{"compound": "H₂Br₃", "space_group": "Fdd2, no. 43", "method": "rVV10", "mean atomic volume [A^3/atom]": 23.1}